Computed values

- Co4Al5Si in #12: DFT (r2SCAN) incompressibility 162 GPa